crystal  space group  functional  result
Fe19GaN5  P4/m, #83  r²SCAN  μ_Ga -0.14 μ_B
Ni7PdPt3  P1, #1  r²SCAN  μ_Pd 0.28 μ_B
FrIrCl6  R-3m, #166  r²SCAN+rVV10  μ_Ir 0.90 μ_B; μ_Cl 0.11 μ_B
Y4GeAs2  I-42d, #122  r²SCAN  μ_Y 0.20 μ_B; μ_Ge -0.05 μ_B